1. MnCrGeO6 (Pmn21): r2SCAN+U (remark: the magnetic order is undecided) largest atomic magnetic moment 2.63 μ_B, Js 0.69 T, magnitude of the spin polarization at the Fermi level 100 %, energy of the lowest non-ferromagnetic order relative to the ferromagnetic state 3 meV per magnetic atom
2. Ag4SiO4 (P42/n): r²SCAN crystallographic density Dx 6.65 g cm⁻³, decomposition energy (negative if stable) -9 meV/atom, cohesive energy 4.17 eV per atom
3. RbNaNi2F6 (R32): r2SCAN+rVV10 largest atomic magnetic moment 1.68 μ_B, Js 0.00 T, energy of the lowest non-ferromagnetic order relative to the ferromagnetic state -98 meV per magnetic atom
4. YZrRh2 (Fm-3m): r²SCAN shear elastic modulus 26.3 GPa, modulus of elasticity 74 GPa
5. CsBe2H3Cl2 (P321): r2SCAN+rVV10 mean atomic volume 19.6 Å³/atom
6. Mn3MoO6 (R3): r²SCAN magnetization M 0.00 Bohr magnetons per atom
7. GeAs2Te4 (R-3m): r2SCAN+rVV10 (remark: without LO-TO splitting) highest phonon wavenumber at q = 0 (without LO–TO splitting) 197 1/cm
8. CaC2 (Pa-3): r²SCAN magnetization M 0.00 Bohr magnetons per atom
9. RaBaPo2 (Amm2): r²SCAN magnetization M 0.00 Bohr magnetons per atom
10. CsMoO2F3 (Imma): r²SCAN crystallographic density Dx 4.11 g cm⁻³, cohesive energy 4.80 eV per atom [lab value: CsMoO2F3 (phase not stated): density 4.19 g/cm³ (powder, direct density measurement)]
11. Lu2IrAl3 (P63/mmc): r²SCAN magnetization M 0.00 Bohr magnetons per atom
12. AuInSiSe4 (C2/c): r2SCAN+rVV10 mean atomic volume 26.8 Å³/atom
13. LiLaSiO4 (P21/c): r²SCAN mean atomic volume 12.4 Å³/atom
14. TlLaTe2 (R3m): HSE06 theoretical bandgap energy 1.52 eV
15. RbCuF4 (Immm): r²SCAN magnetization M 0.00 Bohr magnetons per atom
16. Ag2RuNbO6 (R3): r²SCAN largest atomic magnetic moment 1.43 μ_B, Js 0.00 T, energy of the lowest non-ferromagnetic order relative to the ferromagnetic state -34.7 meV per magnetic atom
17. Mn2NiP2 (P-4m2): r²SCAN largest atomic magnetic moment 3.35 μ_B, Js 0.00 T, magnitude of the spin polarization at the Fermi level 0.0 %, energy of the lowest non-ferromagnetic order relative to the ferromagnetic state -128.3 meV per magnetic atom
18. Ca2RuSi2 (C2/m): r²SCAN theoretical bandgap energy 0.00 eV
19. KTbO2 (R-3m): HSE06 (remark: 4f levels left out) theoretical smallest valence-to-conduction band separation at the same k-point 5.69 eV
20. KCN (Imm2): r²SCAN magnetization M 0.00 Bohr magnetons per atom
21. TmIn3 (Pm-3m): PBE shear elastic modulus 21.9 GPa, modulus of elasticity 58 GPa
22. orthorhombic LaTiO3 (Pnma): PBE ΔEf -3.20 eV per atom
23. ScIr4Zn3 (Im-3m): r²SCAN magnetization M 0.00 Bohr magnetons per atom
24. UPdSb (P63mc): r²SCAN (remark: the magnetic order is undecided) magnetization M 1.00 Bohr magnetons per atom
25. Ag2TcI6 (R-3): r2SCAN+rVV10 crystallographic density Dx 6.09 g cm⁻³, decomposition energy (negative if stable) 7 meV/atom, cohesive energy 2.64 eV per atom
26. Ba2ZnN2 (I4/mmm): PBE ΔEf -0.45 eV per atom
27. Ca9Ge (I4/mmm): r²SCAN mean atomic volume 41.5 Å³/atom
28. K2TlFe3O6 (C2): r²SCAN crystallographic density Dx 4.72 g cm⁻³, cohesive energy 4.49 eV per atom
29. TeI6 (P21/m): r2SCAN+rVV10 crystallographic density Dx 4.51 g cm⁻³, decomposition energy (negative if stable) 127 meV/atom, cohesive energy 1.57 eV per atom
30. CsIn5Te8 (I-4m2): the RPA on the volume (on PBEsol's orbitals) V0 (RPA) 37.77 Å³/atom
31. Li3Fe3Te2O12 (P2): r²SCAN crystallographic density Dx 5.04 g cm⁻³, decomposition energy (negative if stable) 21 meV/atom, cohesive energy 4.47 eV per atom
32. PbHgIn2Se4 (I422): HSEsol ΔEf -0.45 eV per atom